* SnTiO3, neutral vacancy on the Ti sublattice in a sheet, supercell size: 30 atoms: PBEsol conduction band minimum below the vacuum level 5.18 eV
* Si6Ge5C in P31m, #157: r2SCAN bulk modulus 97 GPa
* Ba2LaRuO6 in R-3, #148, neutral La-on-Ba antisite defect, pure-element reservoirs, 30-atom supercell: r²SCAN+rVV10 (remark: not the ground state; doubtful: it includes the strain energy of another functional's geometry) ΔEf -1.13 eV
* RuCo3Ge3Si in R3, #146: r2SCAN electronic DOS in a window of about ±0.4 eV centered on the Fermi energy 0.342 states/eV per atom, DOS spin polarization near EF -10.81 %, maximum local spin moment 1.058 μ_B